Calculated properties

r2SCAN gives Cu4MnZn3 [R-3m, #166] a mean Bader basin volume (Mn) of 11.6 Å³, a mean Bader basin volume (Cu) of 13.1 Å³ and a mean Bader basin volume (Zn) of 12.4 Å³.
r2SCAN gives GaMg2Ni2 [Immm, #71] a mean Bader basin volume (Mg) of 6.2 Å³, a mean Bader basin volume (Ni) of 21.7 Å³ and a mean Bader basin volume (Ga) of 19.5 Å³.
r2SCAN gives Ta9Nb2 [C2/m] a mean Bader basin volume (Ta) of 18.3 Å³ and a mean Bader basin volume (Nb) of 16.8 Å³.
r²SCAN+U predicts that Br6KLaPu [P-31c, #163] has a mean Bader basin volume (K) of 23.4 Å³, a mean Bader basin volume (La) of 22.2 Å³, a mean Bader basin volume (Pu) of 25.1 Å³ and a mean Bader basin volume (Br) of 45.6 Å³.
r2SCAN gives Tl2CdZnF6 [P4/mmm] a mean Bader basin volume (Tl) of 26.4 Å³, a mean Bader basin volume (Cd) of 13.3 Å³, a mean Bader basin volume (Zn) of 8.8 Å³ and a mean Bader basin volume (F) of 13.6 Å³.
r2SCAN gives BaN8Np3Sr2 [R3m, #160] a mean Bader basin volume (Ba) of 28.9 Å³, a mean Bader basin volume (Sr) of 19.6 Å³, a mean Bader basin volume (Np) of 16.0 Å³ and a mean Bader basin volume (N) of 16.9 Å³.
r²SCAN+rVV10 gives K2Li2PaSe4 [C2/m] a mean Bader basin volume (K) of 22.3 Å³, a mean Bader basin volume (Li) of 3.6 Å³, a mean Bader basin volume (Pa) of 21.4 Å³ and a mean Bader basin volume (Se) of 40.6 Å³.
r2SCAN gives Cu3F8 [P21/c, #14] a mean Bader basin volume (Cu) of 7.9 Å³ and a mean Bader basin volume (F) of 13.1 Å³.
r2SCAN predicts that CNSc4Sn2 [P-3m1, #164] has a mean Bader basin volume (Sc) of 10.8 Å³, a mean Bader basin volume (Sn) of 31.9 Å³, a mean Bader basin volume (C) of 17.7 Å³ and a mean Bader basin volume (N) of 15.7 Å³.
r2SCAN gives LaCu2In2 [I4/mmm] a mean Bader basin volume (La) of 23.5 Å³, a mean Bader basin volume (Cu) of 18.7 Å³ and a mean Bader basin volume (In) of 22.9 Å³.
r2SCAN predicts that Mo6Se8Sn [R-3, #148] has a mean Bader basin volume (Sn) of 23.8 Å³, a mean Bader basin volume (Mo) of 14.2 Å³ and a mean Bader basin volume (Se) of 26.3 Å³.
r2SCAN predicts that Cr5NiRh6 [Immm, #71] has a mean Bader basin volume (Cr) of 10.2 Å³, a mean Bader basin volume (Ni) of 11.1 Å³ and a mean Bader basin volume (Rh) of 16.2 Å³.
r2SCAN predicts that C3In3Mo4Ti2 [C2/c, #15] has a mean Bader basin volume (Ti) of 9.8 Å³, a mean Bader basin volume (Mo) of 14.9 Å³, a mean Bader basin volume (In) of 21.8 Å³ and a mean Bader basin volume (C) of 10.5 Å³.
r2SCAN predicts that CuInSSe [R3m, #160] has a mean Bader basin volume (Cu) of 15.1 Å³, a mean Bader basin volume (In) of 20.5 Å³, a mean Bader basin volume (Se) of 29.0 Å³ and a mean Bader basin volume (S) of 27.4 Å³.
r2SCAN gives Al13Mg16 [R3m, #160] a mean Bader basin volume (Mg) of 8.1 Å³ and a mean Bader basin volume (Al) of 33.7 Å³.
r²SCAN+U gives O5Ti2Y [Pmmn, #59] a mean Bader basin volume (Y) of 12.5 Å³, a mean Bader basin volume (Ti) of 8.3 Å³ and a mean Bader basin volume (O) of 14.5 Å³.
r2SCAN gives Ca2MgO6Pt [P21/c, #14] a mean Bader basin volume (Ca) of 11.3 Å³, a mean Bader basin volume (Mg) of 4.5 Å³, a mean Bader basin volume (Pt) of 11.0 Å³ and a mean Bader basin volume (O) of 12.9 Å³.
r2SCAN predicts that P5TeY6 [C2/m, #12] has a mean Bader basin volume (Y) of 15.3 Å³, a mean Bader basin volume (P) of 31.6 Å³ and a mean Bader basin volume (Te) of 37.0 Å³.
r2SCAN predicts that NbO5RbTi [Pnma, #62] has a mean Bader basin volume (Rb) of 25.5 Å³, a mean Bader basin volume (Ti) of 7.1 Å³, a mean Bader basin volume (Nb) of 9.4 Å³ and a mean Bader basin volume (O) of 15.0 Å³.
r2SCAN predicts that PtGeSe [Pca21] has a mean Bader basin volume (Pt) of 20.3 Å³, a mean Bader basin volume (Ge) of 14.7 Å³ and a mean Bader basin volume (Se) of 20.7 Å³.
r²SCAN+rVV10 predicts that Cu2Te3Zn [Cc, #9] has a mean Bader basin volume (Cu) of 16.3 Å³, a mean Bader basin volume (Zn) of 16.7 Å³ and a mean Bader basin volume (Te) of 34.8 Å³.
r2SCAN predicts that La6CoPdPt2 [R3] has a mean Bader basin volume (La) of 29.0 Å³, a mean Bader basin volume (Co) of 25.7 Å³, a mean Bader basin volume (Pd) of 31.3 Å³ and a mean Bader basin volume (Pt) of 33.1 Å³.
r2SCAN predicts that Ga2NbTi3 [P4/mmm, #123] has a mean Bader basin volume (Ti) of 12.1 Å³, a mean Bader basin volume (Nb) of 20.9 Å³ and a mean Bader basin volume (Ga) of 20.3 Å³.
r2SCAN gives elpasolite Cs2F6KLu a mean Bader basin volume (Cs) of 36.2 Å³, a mean Bader basin volume (K) of 18.0 Å³, a mean Bader basin volume (Lu) of 11.6 Å³ and a mean Bader basin volume (F) of 17.2 Å³.
r2SCAN gives Ca2PdRhSn4 [Amm2, #38] a mean Bader basin volume (Ca) of 14.3 Å³, a mean Bader basin volume (Rh) of 23.3 Å³, a mean Bader basin volume (Pd) of 23.1 Å³ and a mean Bader basin volume (Sn) of 26.6 Å³.
r2SCAN predicts that Al4Fe2HfSc [Pm, #6] has a mean Bader basin volume (Sc) of 11.4 Å³, a mean Bader basin volume (Hf) of 15.9 Å³, a mean Bader basin volume (Fe) of 24.7 Å³ and a mean Bader basin volume (Al) of 13.0 Å³.
r2SCAN gives AgCa3 [Pnma, #62] a mean Bader basin volume (Ca) of 23.7 Å³ and a mean Bader basin volume (Ag) of 66.5 Å³.
r²SCAN+rVV10 gives NaTl2AsI6 [R3] a mean Bader basin volume (Na) of 9.9 Å³, a mean Bader basin volume (Tl) of 35.4 Å³, a mean Bader basin volume (As) of 18.2 Å³ and a mean Bader basin volume (I) of 47.7 Å³.
r2SCAN predicts that As2BaCrPd [I-4m2, #119] has a mean Bader basin volume (Ba) of 26.9 Å³, a mean Bader basin volume (Cr) of 13.0 Å³, a mean Bader basin volume (Pd) of 20.2 Å³ and a mean Bader basin volume (As) of 26.2 Å³.
r²SCAN+rVV10 gives Cs2CeAs2O6 [C2/m] a mean Bader basin volume (Cs) of 34.0 Å³, a mean Bader basin volume (Ce) of 16.3 Å³, a mean Bader basin volume (As) of 20.0 Å³ and a mean Bader basin volume (O) of 16.3 Å³.
r²SCAN+rVV10 predicts that GeSbTe [Pnna, #52] has a mean Bader basin volume (Ge) of 22.1 Å³, a mean Bader basin volume (Sb) of 33.9 Å³ and a mean Bader basin volume (Te) of 41.2 Å³.
r²SCAN+rVV10 predicts that Br8Ca3Cs2 [C2/m, #12] has a mean Bader basin volume (Cs) of 39.3 Å³, a mean Bader basin volume (Ca) of 13.8 Å³ and a mean Bader basin volume (Br) of 43.7 Å³.